Calculated properties

1. aluminum nitride, complex of interstitial H and interstitial H (H_i–H_i), charge 0, C3v symmetry, local vibrational mode: the highest of 3, mainly a stretch of H-H: DFT-r2SCAN harmonic wavenumber 4287 cm⁻¹, ω_harm (H → D at both defect H sites) 3033 cm⁻¹
2. pristine Si(001)(2×1), band of the Si-H stretch of SiH2 bonded to Ge and Si (one mode per cell) at the reacting site after the step Si2H6(g) → Si2H5* + H* (at the two atoms of one dimer (bare Si and bare Ge)), computational cell 2.4 nm² in area: DFT-PBEsol (remark: the product may have lower forms) harmonic wavenumber 2122 cm⁻¹
3. NH2-terminated α-cristobalite SiO2(101) (4.9 NH2/nm²), band of the rock of CH3 bonded to Si (the 2nd highest in wavenumber of 3 such; 2 modes per cell) at the reacting site after the step N-H* + SiMe3(NMe2) → N-SiMe3* + HNMe2, computational cell 1.6 nm² in area: r2SCAN+rVV10 (remark: such values missed their lab check in r2SCAN+rVV10; one of several forms of this termination; the product may have lower forms) harmonic freq. (intensity-weighted avg.) 776 cm⁻¹
4. β-Si3N4(0001) with 6.0 NH2 and 6.0 NH per nm², band of the antisymmetric N-H stretch of hydrogen-bonded NH2 bonded to Si (one mode per cell) at the reacting site after the step N-H* + Hf(MeCp)2Me(OMe) → N-Hf(MeCp)2(OMe)* + CH4, 1.5 nm² cell: DFT-PBEsol (remark: such values missed their lab check in r2SCAN+rVV10; the product may have lower forms) harmonic wavenumber 3507 cm⁻¹
5. hydroxyl-terminated α-Al2O3(0001) (15.3 μ-OH/nm²), gain peak (mostly the O-H stretch of hydrogen-bonded OH bonded to two Al and Hf; the higher in wavenumber of 2 such) in the infrared difference spectrum (after less before, reacting groups only, field normal to the surface, 20 cm-1 line width) of the step O-H* + HfI4 → O-HfI3* + HI, computational cell 1.4 nm² in area: r2SCAN+rVV10 (remark: such values missed their lab check in r2SCAN+rVV10; the product may have lower forms) harmonic wavenumber 3383 cm⁻¹